Relaxed structures from a DFT study of Ga on Si's site next to Pt on Si's site in Si (Fd-3m)

They can include metastable forms and reference structures, such as a clean host or a free molecule. Learned potentials proposed many of the starting structures, and made any amorphous part.

A periodic cell (GaPtSi254, charge -1), relaxed in HSE06:
256
Lattice="-10.8781 10.8781 10.8781 10.8781 -10.8781 10.8781 10.8781 10.8781 -10.8781" pbc="T T T"
Si 10.879 10.875 -10.874
Si 8.161 10.879 -8.157
Si 14.952 6.797 -6.799
Si 6.798 9.525 -6.797
Si 12.236 9.517 -6.802
Si 10.874 5.433 -5.435
Si 8.157 8.159 -5.444
Si 13.595 8.158 -5.441
Si 5.478 10.917 -5.425
Si 9.514 4.074 -4.07
Si 14.949 4.075 -4.076
Si 6.781 6.807 -4.092
Si 12.235 6.799 -4.081
Si 9.518 9.517 -4.082
Si 6.831 12.261 -4.072
Si 4.086 14.972 -4.073
Si 5.432 2.732 -2.728
Si 10.873 2.712 -2.701
Si 16.314 2.717 -2.717
Si 8.145 5.446 -2.728
Si 13.594 5.441 -2.719
Si 5.423 8.187 -2.748
Si 10.876 8.158 -2.721
Si 2.737 10.898 -2.719
Si 8.167 10.88 -2.716
Si 5.444 13.603 -2.718
Si 2.719 16.323 -2.72
Si 4.079 1.366 -1.365
Si 14.958 1.362 -1.353
Si 6.797 4.08 -1.362
Si 12.239 4.084 -1.357
Si 17.674 4.079 -1.358
Si 4.069 6.809 -1.393
Si 9.512 6.799 -1.364
Si 6.795 9.516 -1.369
Si 4.077 12.252 -1.352
Si 9.535 1.343 -1.32
Si 5.436 0.004 -0.002
Si 16.313 0.005 0.014
Si 2.717 2.723 -0.004
Si 8.157 2.72 0.004
Si 13.601 2.727 0.002
Si 5.429 5.449 -0.019
Si 10.873 5.441 -0.002
Si 2.717 8.16 -0.017
Si 8.154 8.161 -0.004
Si 5.436 10.876 -0.007
Si 2.715 13.604 0.002
Si 8.155 13.589 -0.003
Si 5.429 16.315 -0.002
Si 10.895 -0.018 0.063
Si 4.077 -1.357 1.36
Si 14.948 -1.319 1.412
Si 1.361 1.363 1.359
Si 6.798 1.357 1.362
Si 12.284 1.361 1.396
Si 17.69 1.369 1.359
Si -1.352 4.086 1.358
Si 4.08 4.085 1.351
Si 9.521 4.079 1.362
Si 14.967 4.092 1.357
Si 1.363 6.803 1.351
Si 6.792 6.798 1.352
Si 12.234 6.8 1.36
Si 4.075 9.515 1.351
Si 9.515 9.517 1.359
Si 1.355 12.234 1.353
Si 6.791 12.23 1.358
Si 4.069 14.957 1.363
Si 1.357 17.669 1.353
Si -1.359 20.393 1.361
Si 2.719 0.004 2.721
Si 8.157 -0.012 2.712
Si 0.004 2.724 2.72
Si 5.438 2.723 2.714
Si 10.89 2.72 2.713
Si 16.396 2.798 2.708
Si 2.721 5.442 2.715
Si 8.155 5.44 2.714
Si 13.599 5.444 2.718
Si -2.686 5.475 2.717
Si 0.01 8.169 2.714
Si 5.435 8.157 2.715
Si 10.874 8.159 2.721
Si -2.716 10.88 2.716
Si 2.708 10.867 2.714
Si 8.154 10.874 2.72
Si -0.002 13.594 2.716
Si 5.402 13.563 2.717
Si 2.714 16.316 2.723
Si -0.001 19.029 2.718
Si 10.733 -2.839 2.84
Si 13.718 0.144 2.838
Pt 12.185 -1.306 3.778
Si 6.796 -1.366 4.079
Si 9.554 1.323 4.057
Si -1.356 1.364 4.078
Si 4.079 1.366 4.08
Si 15.089 1.481 4.099
Si -4.027 4.132 4.082
Si 1.363 4.085 4.08
Si 6.811 4.067 4.077
Si 12.244 4.081 4.079
Si -1.338 6.822 4.083
Si 4.083 6.794 4.08
Si 9.512 6.799 4.08
Si -4.075 9.523 4.081
Si 1.36 9.517 4.083
Si 6.792 9.514 4.08
Si -1.362 12.239 4.082
Si 4.055 12.215 4.083
Si 9.514 12.233 4.078
Si 6.746 14.905 4.082
Si 1.355 14.952 4.081
Si -1.361 17.671 4.08
Si 10.972 -0.096 5.327
Si 16.29 -5.413 5.413
Si 8.14 -2.744 5.438
Ga 13.54 -2.662 5.395
Si 0 0.001 5.438
Si 5.439 -0.001 5.434
Si -2.697 2.74 5.44
Si 2.721 2.726 5.444
Si 8.184 2.694 5.425
Si 13.621 2.737 5.438
Si 5.446 5.431 5.441
Si 10.879 5.439 5.434
Si -5.43 5.45 5.439
Si 0.012 5.451 5.444
Si -2.713 8.167 5.444
Si 2.722 8.155 5.444
Si 8.152 8.157 5.444
Si -5.433 10.881 5.444
Si -0.001 10.879 5.444
Si 5.426 10.866 5.444
Si -2.724 13.602 5.439
Si 2.711 13.59 5.444
Si 8.138 13.575 5.44
Si 5.427 16.308 5.439
Si 9.558 -1.383 6.742
Si 12.26 1.319 6.741
Si 14.948 -6.781 6.787
Si 6.783 -4.087 6.806
Si 12.176 -4.082 6.775
Si 4.078 -1.36 6.794
Si 14.959 -1.298 6.775
Si 1.36 1.362 6.799
Si 6.808 1.354 6.789
Si -1.345 4.092 6.803
Si 4.08 4.085 6.809
Si 9.524 4.069 6.788
Si -4.075 6.806 6.802
Si 1.365 6.805 6.812
Si 6.792 6.797 6.809
Si 12.237 6.8 6.794
Si -6.799 9.52 6.797
Si -1.357 9.523 6.812
Si 4.073 9.512 6.812
Si 9.516 9.518 6.799
Si -4.075 12.242 6.808
Si 1.355 12.234 6.812
Si 6.786 12.223 6.803
Si 13.569 -5.423 8.13
Si 8.186 -0.015 8.118
Si 10.893 2.691 8.117
Si 8.153 -5.444 8.16
Si 5.432 -2.719 8.159
Si 10.858 -2.737 8.159
Si 2.719 -0.003 8.154
Si 0.004 2.723 8.163
Si 5.447 2.716 8.152
Si -2.717 5.442 8.161
Si 2.723 5.448 8.179
Si 8.162 5.43 8.152
Si -5.442 8.162 8.159
Si 0.003 8.163 8.175
Si 5.429 8.155 8.179
Si 10.881 8.159 8.154
Si -8.159 10.88 8.157
Si -2.713 10.883 8.177
Si 2.715 10.875 8.175
Si 8.155 10.874 8.163
Si 12.24 -6.795 9.509
Si 4.075 -4.075 9.519
Si 9.504 -4.078 9.527
Si 1.359 -1.36 9.518
Si 6.814 -1.359 9.497
Si 12.239 -1.362 9.492
Si -1.355 1.356 9.521
Si 4.083 1.354 9.508
Si 9.527 1.351 9.493
Si -4.079 4.081 9.521
Si 1.358 4.082 9.528
Si 6.798 4.08 9.517
Si 12.237 4.064 9.497
Si -6.804 6.802 9.519
Si -1.363 6.798 9.526
Si 9.524 6.795 9.508
Si -9.519 9.519 9.518
Si -4.084 9.517 9.521
Si 1.359 9.519 9.548
Si 6.796 9.52 9.528
Si 9.521 12.232 9.521
Si 4.062 6.816 9.56
Si 8.167 -8.156 10.875
Si 5.441 -5.429 10.876
Si 10.88 -5.437 10.871
Si 2.717 -2.718 10.88
Si 8.152 -2.716 10.88
Si 0.003 -0.001 10.882
Si 5.45 -0.002 10.865
Si 10.883 -0.005 10.861
Si 2.723 2.709 10.868
Si 8.165 2.712 10.862
Si -0.006 5.444 10.893
Si 5.439 5.439 10.884
Si 10.879 5.427 10.864
Si -8.161 8.16 10.88
Si -2.728 8.155 10.881
Si 2.7 8.178 10.943
Si 8.168 8.155 10.868
Si 6.799 -4.07 12.242
Si 4.086 -1.358 12.232
Si 9.522 -1.355 12.231
Si 1.363 1.359 12.239
Si 6.803 1.36 12.231
Si -1.37 4.066 12.237
Si 4.073 4.068 12.228
Si 9.518 4.074 12.231
Si -4.093 6.789 12.236
Si 6.81 6.805 12.228
Si 1.319 6.809 12.291
Si -1.362 9.472 12.274
Si 5.44 -2.714 13.601
Si 2.726 0.001 13.596
Si -0.001 2.716 13.599
Si 5.441 2.72 13.592
Si -2.799 5.36 13.586
Si 2.714 5.425 13.58
Si 8.158 5.436 13.592
Si -5.444 8.156 13.596
Si 5.453 8.164 13.579
Si 4.064 6.813 14.889
Si 4.08 -4.075 14.958
Si 1.36 -1.359 14.954
Si 4.085 1.361 14.958
Si 1.353 4.08 14.96
Si 6.79 4.088 14.958
Si -1.482 6.667 14.977
Si 2.719 -2.717 16.315
Si -0.001 -0.001 16.316
Si 2.718 2.721 16.313
Si -0.039 5.399 16.332
Si 1.36 1.36 17.674
Si -1.384 4.046 17.684
Si -0.002 2.71 19.04

A periodic cell (GaPtSi254, charge +1), relaxed in DD-r2SCAN (8.5% exact exchange):
256
Lattice="-10.8755 10.8755 10.8755 10.8755 -10.8755 10.8755 10.8755 10.8755 -10.8755" pbc="T T T"
Si 10.874 10.874 -10.875
Si 9.513 9.514 -9.514
Si 10.879 8.16 -8.158
Si 8.156 10.876 -8.157
Si 9.524 6.806 -6.795
Si 6.799 9.519 -6.795
Si 5.44 5.441 -5.435
Si 10.875 5.442 -5.434
Si 8.157 8.158 -5.437
Si 5.44 10.875 -5.434
Si 4.082 4.097 -4.058
Si 9.519 4.08 -4.075
Si 6.8 6.801 -4.075
Si 12.241 6.801 -4.074
Si 4.079 9.519 -4.076
Si 9.519 9.52 -4.079
Si 6.8 12.241 -4.075
Si 5.439 2.721 -2.715
Si 10.876 2.717 -2.718
Si 2.719 5.448 -2.706
Si 8.157 5.439 -2.718
Si 13.594 5.425 -2.729
Si 5.437 8.158 -2.718
Si 10.868 8.162 -2.715
Si 2.717 10.876 -2.719
Si 8.158 10.87 -2.717
Si 5.435 13.596 -2.72
Si 2.719 16.312 -2.718
Si 4.079 1.36 -1.358
Si 9.516 1.36 -1.359
Si 20.39 1.359 -1.356
Si 1.36 4.079 -1.356
Si 6.8 4.08 -1.356
Si 12.235 4.075 -1.36
Si 4.079 6.806 -1.351
Si 9.519 6.797 -1.355
Si 14.958 6.777 -1.378
Si 1.36 9.514 -1.362
Si 6.796 9.52 -1.356
Si 4.076 12.236 -1.36
Si 1.358 14.953 -1.359
Si 1.358 20.39 -1.358
Si 5.438 -0.001 0
Si 10.875 0.001 0.001
Si 16.309 0.002 0.004
Si 2.72 2.72 0
Si 8.157 2.717 0.001
Si 13.596 2.719 -0.001
Si 0 5.437 0.002
Si 5.441 5.442 0
Si 10.876 5.433 0.002
Si 16.315 5.434 -0.002
Si 13.6 8.128 -0.018
Si 2.716 8.16 0.004
Si 8.16 8.162 -0.007
Si -0.001 10.874 -0.001
Si 5.432 10.876 0
Si 2.718 13.594 0.001
Si 8.145 13.595 0
Si 0.001 16.313 0.001
Si 9.514 -1.358 1.358
Si 14.952 -1.357 1.362
Si 1.36 1.358 1.359
Si 6.796 1.358 1.359
Si 12.235 1.36 1.361
Si 17.672 1.36 1.361
Si -1.36 4.078 1.359
Si 4.08 4.081 1.361
Si 9.514 4.075 1.361
Si 14.954 4.077 1.359
Si 1.358 6.798 1.361
Si 6.801 6.801 1.366
Si 12.235 6.791 1.36
Si -1.359 9.515 1.359
Si 4.076 9.517 1.362
Si 9.521 9.516 1.385
Si 1.359 12.234 1.361
Si 6.79 12.235 1.36
Si -1.357 14.955 1.361
Si 4.076 14.955 1.358
Si 1.36 17.673 1.359
Si 10.875 -2.714 2.718
Si 16.313 -2.716 2.72
Si 2.721 -0.002 2.717
Si 8.156 0.001 2.719
Si 13.596 0.002 2.721
Si 0 2.718 2.718
Si 5.434 2.715 2.717
Si 10.874 2.719 2.721
Si 16.313 2.719 2.72
Si -2.718 5.437 2.72
Si 2.718 5.438 2.718
Si 8.146 5.425 2.72
Si 13.594 5.435 2.719
Si 10.857 8.128 2.725
Si -0.001 8.156 2.72
Si 5.434 8.156 2.72
Si -2.716 10.875 2.719
Si 2.717 10.873 2.721
Si 8.144 10.874 2.72
Si -0.001 13.595 2.721
Si 5.432 13.594 2.718
Si -2.707 16.323 2.72
Si 2.717 16.313 2.719
Si 14.959 -4.072 4.084
Si 1.361 -1.358 4.076
Si 6.799 -1.361 4.076
Si 12.237 -1.357 4.078
Si -1.361 1.361 4.077
Si 4.077 1.357 4.076
Si 9.513 1.358 4.081
Si 14.956 1.362 4.082
Si 1.357 4.079 4.077
Si 6.788 4.07 4.08
Si 12.234 4.077 4.08
Si -1.364 6.8 4.078
Si 4.075 6.795 4.08
Si 9.497 6.777 4.083
Si 1.357 9.513 4.082
Si 6.791 9.511 4.084
Si 12.157 9.489 4.106
Si -1.359 12.236 4.08
Si 4.076 12.232 4.078
Si 9.521 12.209 4.079
Si -4.059 14.972 4.083
Si 1.36 14.956 4.081
Si 6.796 14.951 4.075
Si 2.719 -2.72 5.435
Si 8.157 -2.719 5.436
Si 13.595 -2.716 5.439
Si 0 0.001 5.433
Si 5.438 -0.001 5.435
Si 10.879 0.002 5.435
Si -2.721 2.721 5.436
Si 2.717 2.719 5.433
Si 8.151 2.719 5.442
Si 13.594 2.719 5.439
Si -0.002 5.439 5.436
Si 5.435 5.437 5.438
Si 10.873 5.434 5.44
Si -2.725 8.16 5.434
Si 2.718 8.153 5.441
Si 8.153 8.154 5.441
Si 13.586 8.158 5.437
Si -0.001 10.875 5.439
Si 5.434 10.875 5.439
Si -2.716 13.596 5.44
Si 2.716 13.59 5.435
Si 10.857 10.869 5.467
Si 6.8 -4.081 6.793
Si 12.241 -4.083 6.793
Si 4.083 -1.365 6.792
Si 9.524 -1.361 6.789
Si 1.359 1.36 6.791
Si 6.793 1.353 6.802
Si 12.235 1.36 6.797
Si -1.364 4.082 6.793
Si 4.074 4.075 6.797
Si 9.514 4.075 6.8
Si 14.952 4.082 6.795
Si -4.082 6.801 6.794
Si 1.353 6.794 6.801
Si 6.792 6.794 6.8
Si 12.23 6.794 6.801
Si -1.364 9.517 6.795
Si 4.075 9.515 6.8
Si 9.497 9.511 6.817
Si -4.076 12.239 6.801
Si 1.358 12.234 6.797
Si 6.801 12.228 6.793
Si 4.079 14.946 6.789
Si 2.719 -0.001 8.145
Si 8.168 -0.001 8.147
Si -0.001 2.719 8.146
Si 10.876 -8.158 8.161
Si 8.157 -5.438 8.156
Si 5.44 -2.722 8.154
Si 10.875 -2.723 8.152
Si 5.432 2.726 8.161
Si 10.876 2.718 8.157
Si -2.722 5.44 8.154
Si 2.723 5.436 8.159
Si 8.155 5.437 8.157
Si -5.442 8.16 8.151
Si -0.002 8.159 8.155
Si 5.435 8.156 8.158
Si 10.873 8.154 8.161
Si -8.157 10.875 8.16
Si -2.718 10.875 8.158
Si 2.718 10.876 8.157
Si 8.146 10.875 8.169
Si 5.441 13.595 8.152
Si 6.8 -6.801 9.514
Si 9.519 -4.081 9.514
Si 1.385 -1.359 9.521
Si 6.817 -1.364 9.498
Si 4.078 1.334 9.521
Si -1.357 1.377 9.519
Si 9.518 1.359 9.515
Si -4.083 4.083 9.512
Si 1.342 4.076 9.519
Si 6.797 4.074 9.52
Si -6.799 6.8 9.513
Si -1.364 6.801 9.512
Si 4.074 6.798 9.52
Si 9.514 6.794 9.52
Si -4.082 9.517 9.513
Si 1.357 9.518 9.515
Si 6.788 9.514 9.524
Si 4.08 12.234 9.514
Si 8.157 -8.157 10.877
Si 8.16 -2.721 10.874
Si 0.001 0.006 10.877
Si 5.466 -0.006 10.858
Si 2.712 2.718 10.877
Si 8.16 2.717 10.877
Si -5.441 5.439 10.874
Si -0.001 5.448 10.875
Si 5.432 5.434 10.869
Si -8.157 8.156 10.875
Si -2.721 8.159 10.874
Si 2.717 8.161 10.876
Si 8.151 8.153 10.875
Si 6.8 -4.081 12.231
Si 4.105 -1.387 12.158
Pt 1.359 1.36 12.235
Si 6.802 1.359 12.236
Si -1.357 4.076 12.218
Si -4.076 6.794 12.23
Si 1.359 6.803 12.235
Si 6.793 6.793 12.242
Si -6.795 9.513 12.233
Si 4.078 4.073 12.261
Si 5.436 -2.717 13.587
Si 0 2.718 13.589
Si 5.466 2.737 13.601
Si -2.718 5.436 13.6
Si 2.719 5.45 13.596
Si -5.435 8.153 13.595
Ga 2.791 -0.073 13.667
Si 4.071 -4.071 14.948
Si 6.789 -1.353 14.948
Si 6.794 -6.794 14.953
Si 4.105 1.437 14.981
Si 1.385 4.073 14.954
Si -6.796 6.795 14.952
Si -1.357 6.798 14.95
Si 5.433 -5.432 16.31
Si 5.436 0.008 16.312
Si -2.715 2.726 16.309
Si 2.724 2.737 16.343
Si -5.438 5.437 16.312
Si -0.007 5.434 16.309
Si 4.071 -1.353 17.666
Si 1.359 1.359 17.679
Si -1.356 4.074 17.673

A periodic cell (GaPtSi254, net moment 1 μB), relaxed in DD-r2SCAN (8.5% exact exchange):
256
Lattice="-10.8755 10.8755 10.8755 10.8755 -10.8755 10.8755 10.8755 10.8755 -10.8755" pbc="T T T"
Si 9.518 9.514 -9.516
Si 8.16 10.875 -8.155
Si 14.95 6.797 -6.796
Si 6.8 9.519 -6.796
Si 12.234 9.515 -6.798
Si 10.873 5.435 -5.435
Si 8.157 8.157 -5.44
Si 13.592 8.155 -5.437
Si 5.47 10.903 -5.429
Si 9.512 4.078 -4.074
Si 14.948 4.075 -4.076
Si 6.785 6.805 -4.087
Si 12.232 6.795 -4.077
Si 9.516 9.516 -4.079
Si 4.096 9.583 -4.075
Si 6.822 12.255 -4.074
Si 4.085 14.964 -4.073
Si 5.432 2.728 -2.725
Si 10.872 2.716 -2.712
Si 16.31 2.717 -2.717
Si 8.147 5.443 -2.725
Si 13.592 5.437 -2.717
Si 5.431 8.174 -2.731
Si 10.874 8.156 -2.719
Si 2.73 10.893 -2.706
Si 8.162 10.877 -2.717
Si 5.441 13.598 -2.717
Si 2.719 16.317 -2.719
Si 4.077 1.364 -1.363
Si 14.952 1.359 -1.356
Si 20.392 1.356 -1.357
Si 6.794 4.081 -1.362
Si 12.232 4.079 -1.356
Si 17.669 4.077 -1.357
Si 4.07 6.805 -1.379
Si 9.511 6.798 -1.363
Si 6.798 9.517 -1.361
Si 9.521 1.354 -1.344
Si 4.079 12.25 -1.347
Si 0.001 -0.002 0.002
Si 5.435 0.003 -0.002
Si 10.882 -0.008 0.023
Si 16.309 0.007 0.009
Si 2.717 2.719 0
Si 8.154 2.721 0.001
Si 13.599 2.722 0.003
Si 0 5.438 -0.002
Si 5.43 5.445 -0.012
Si 10.872 5.44 -0.002
Si 2.717 8.157 -0.007
Si 8.156 8.158 0
Si 5.437 10.875 -0.002
Si 2.717 13.602 0.007
Si 8.155 13.59 -0.001
Si 5.432 16.313 -0.001
Si 4.076 -1.357 1.359
Si 9.514 -1.37 1.376
Si 14.951 -1.356 1.384
Si 1.359 1.36 1.36
Si 6.794 1.361 1.358
Si 12.245 1.361 1.376
Si 17.679 1.363 1.361
Si -1.357 4.081 1.36
Si 4.077 4.083 1.354
Si 9.514 4.081 1.358
Si 14.957 4.086 1.36
Si 1.36 6.799 1.356
Si 6.792 6.797 1.354
Si 12.232 6.799 1.359
Si -1.359 9.518 1.357
Si 4.076 9.515 1.356
Si 9.515 9.515 1.36
Si 1.357 12.234 1.357
Si 6.794 12.232 1.36
Si 4.074 14.957 1.365
Si 1.358 17.668 1.355
Si 5.432 -2.72 2.718
Si 2.718 0.001 2.72
Si 8.149 -0.005 2.716
Si 0.002 2.721 2.719
Si 5.435 2.721 2.716
Si 10.88 2.726 2.716
Si 16.348 2.755 2.712
Si 2.719 5.439 2.717
Si 8.154 5.44 2.716
Si 13.595 5.443 2.718
Si -2.705 5.453 2.718
Si 0.004 8.161 2.716
Si 5.436 8.156 2.717
Si 10.874 8.157 2.72
Si -2.717 10.876 2.718
Si 2.714 10.871 2.716
Si 8.154 10.873 2.719
Si -0.001 13.592 2.718
Si 5.422 13.58 2.718
Si -2.718 16.311 2.715
Si 2.715 16.314 2.722
Si -0.001 19.028 2.718
Si 13.652 0.071 2.767
Pt 12.213 -1.338 3.95
Si 6.792 -1.363 4.078
Si 9.533 1.342 4.06
Si -1.356 1.362 4.078
Si 4.076 1.363 4.078
Si 15.015 1.413 4.096
Si -4.055 4.102 4.083
Si 1.361 4.082 4.078
Si 6.804 4.071 4.075
Si 12.238 4.083 4.078
Si -1.351 6.807 4.081
Si 4.081 6.794 4.078
Si 9.512 6.798 4.078
Si -4.077 9.518 4.08
Si 1.36 9.515 4.08
Si 6.793 9.514 4.078
Si -1.36 12.235 4.079
Si 4.068 12.225 4.081
Si 9.513 12.231 4.078
Si 6.773 14.93 4.083
Si 1.356 14.951 4.08
Si -1.36 17.669 4.078
Si 8.141 -2.731 5.437
Si 0 0.001 5.438
Si 5.434 0 5.435
Si 10.917 -0.042 5.387
Si -2.702 2.734 5.439
Si 2.719 2.722 5.44
Si 8.168 2.707 5.435
Si 13.606 2.734 5.437
Si -5.433 5.445 5.439
Si 0.007 5.445 5.439
Si 5.442 5.433 5.439
Si 10.875 5.44 5.435
Si -2.716 8.161 5.44
Si 2.721 8.154 5.439
Si 8.153 8.156 5.44
Si -5.435 10.877 5.44
Si 0 10.875 5.44
Si 5.43 10.868 5.439
Si -2.721 13.596 5.438
Si 2.714 13.591 5.44
Si 8.141 13.577 5.439
Si 5.43 16.308 5.439
Ga 13.609 -2.734 5.466
Si 14.946 -6.785 6.788
Si 6.787 -4.085 6.802
Si 12.167 -4.096 6.8
Si 4.076 -1.361 6.794
Si 9.535 -1.384 6.771
Si 12.259 1.34 6.771
Si 1.36 1.362 6.798
Si 6.801 1.355 6.791
Si -1.349 4.089 6.8
Si 4.079 4.08 6.8
Si 9.52 4.074 6.791
Si -4.075 6.802 6.8
Si 1.363 6.801 6.802
Si 6.795 6.796 6.8
Si 12.236 6.799 6.794
Si -6.796 9.518 6.798
Si -1.359 9.519 6.802
Si 4.074 9.512 6.802
Si 9.513 9.515 6.798
Si -4.078 12.238 6.801
Si 1.356 12.234 6.802
Si 6.786 12.224 6.8
Si 13.576 -5.432 8.144
Si 8.17 -0.004 8.136
Si 10.879 2.704 8.136
Si 8.152 -5.442 8.158
Si 5.433 -2.719 8.156
Si 10.858 -2.731 8.17
Si 2.717 -0.003 8.153
Si 0.001 2.723 8.161
Si 5.441 2.717 8.153
Si -2.718 5.44 8.158
Si 2.72 5.442 8.165
Si 8.158 5.434 8.153
Si -5.437 8.158 8.159
Si 0.001 8.159 8.162
Si 5.433 8.155 8.165
Si 10.878 8.158 8.153
Si -8.157 10.877 8.156
Si -2.717 10.878 8.164
Si 2.716 10.874 8.162
Si 8.152 10.874 8.161
Si 12.233 -6.798 9.514
Si 4.075 -4.077 9.517
Si 9.5 -4.079 9.529
Si 1.358 -1.36 9.515
Si 6.805 -1.363 9.505
Si 12.236 -1.361 9.506
Si -1.356 1.359 9.518
Si 4.08 1.353 9.507
Si 9.522 1.353 9.504
Si -4.077 4.081 9.518
Si 1.361 4.081 9.523
Si 6.798 4.077 9.513
Si 12.237 4.069 9.505
Si -6.799 6.8 9.517
Si -1.36 6.799 9.519
Si 4.073 6.802 9.532
Si 9.522 6.795 9.507
Si -9.516 9.517 9.515
Si -4.079 9.518 9.52
Si 1.358 9.516 9.526
Si 6.794 9.514 9.523
Si 8.16 -8.155 10.874
Si 5.438 -5.433 10.875
Si 2.717 -2.718 10.876
Si 8.149 -2.718 10.882
Si 0.001 -0.001 10.877
Si 5.444 -0.001 10.867
Si 10.878 -0.003 10.869
Si 2.72 2.708 10.866
Si 8.16 2.715 10.867
Si -0.007 5.441 10.884
Si 5.439 5.436 10.877
Si 10.876 5.431 10.867
Si -8.159 8.158 10.876
Si -2.723 8.151 10.879
Si 2.71 8.165 10.899
Si 8.167 8.155 10.866
Si 6.793 -4.074 12.24
Si 4.082 -1.359 12.231
Si 1.361 1.357 12.235
Si 6.801 1.358 12.231
Si -1.364 4.071 12.237
Si 4.078 4.063 12.221
Si 9.517 4.074 12.231
Si -4.086 6.793 12.236
Si 6.812 6.797 12.221
Si 1.356 6.799 12.26
Si 5.436 -2.715 13.598
Si 2.722 0 13.593
Si -0.001 2.715 13.596
Si 5.44 2.717 13.591
Si -2.755 5.402 13.588
Si 2.72 5.416 13.578
Si -0.072 8.099 13.643
Si 5.459 8.155 13.578
Si 4.083 6.792 14.884
Si 4.078 -4.075 14.955
Si 1.36 -1.359 14.953
Si 4.081 1.359 14.954
Si 1.356 4.075 14.955
Si 6.794 4.081 14.952
Si -1.414 6.736 14.971
Si 2.72 -2.717 16.314
Si -0.002 0 16.314
Si 2.718 2.718 16.311
Si -0.028 5.405 16.322
Si 5.424 5.451 16.297
Si 1.359 1.359 17.672
Si -1.38 4.053 17.677
Si -0.002 2.713 19.034
